Task: estimate the Boltzmann equation in the hybrid HSE06 result for CaWO4 (space group I41/a) (temperature: 300).
Answer: mean lattice thermal conductivity at 300 K by the Boltzmann equation in HSE06 2.37 W/(m K), lattice thermal conductivity in its worst direction at 300 K by the Boltzmann equation in HSE06 2.30 W/(m K), ratio of the best direction's lattice thermal conductivity to the worst's at 300 K by the Boltzmann equation in HSE06 1.05, mean width of the phonons, as a share of their frequency, at 300 K by the Boltzmann equation in HSE06 3.16 % and share of the lattice thermal conductivity that is tunnelling between modes at 300 K by the Boltzmann equation in HSE06 14.64 %
When it is measured, the thermal conductivity is 4.6 W/(m K) (single crystal).

Q: What does DFT-r2SCAN give for the rhombohedral FeBiO$_{3}$(10$\bar{1}$4) surface (space group R3c, rhombohedral)?
A: The surface energy is 0.97 J/m2.